First-principles data

formula	space group	theory	result
Ba2Ag4ZnGa3	P-4m2	r2SCAN	average Bader volume of Ba 26.8 Å^3; average Bader volume of Ag 24.6 Å^3; average Bader volume of Zn 18.9 Å^3; average Bader volume of Ga 21.0 Å^3
LiBa2PuO6	No. 225	r²SCAN+U	average Bader volume of Li 3.2 Å^3; average Bader volume of Ba 22.7 Å^3; average Bader volume of Pu 12.4 Å^3; average Bader volume of O 14.0 Å^3
TmCoGa5	P4/mmm	r2SCAN	average Bader volume of Tm 14.7 Å^3; average Bader volume of Co 13.8 Å^3; average Bader volume of Ga 17.5 Å^3
Sc2SbTe	No. 194	r²SCAN+rVV10	average Bader volume of Sc 12.3 Å^3; average Bader volume of Sb 38.0 Å^3; average Bader volume of Te 38.4 Å^3